Simulation summary

Compound  Case  Theory  Remark  ΔE_seg from a substitutional site in bulk TaN (negative = attractive) [eV]
Al substituting for Ta at the (10-11) twin boundary in WC-type TaN  substituting on the most compressed Ta site, one solute atom per 0.90 nm²  r²SCAN  not checked against measurements  -0.07